Q: What does r2SCAN+rVV10 give for a surface Ru atom (bonded to O and 9 Ru, and to C and F of the adsorbate; 1.0 Å below the adsorbate-free surface's top heavy atom) beside reacted CF2 (split into CF (on Ru) and F (on Ru)) on Ru(0001)-(2×2) with 0.25 ML of O in hcp sites (coverage 0.99 × 10¹⁴ cm⁻²) (remark: other products may be lower)?
A: The d(Ru–O) is 2.05 Å, the length of the shortest ruthenium–ruthenium bond is 2.62 Å, the maximum bond distance r_max(Ru–Ru) is 2.86 Å, the ruthenium–carbon bond distance to the adsorbate is 2.01 Å and the ruthenium–fluorine bond distance to the adsorbate is 2.22 Å.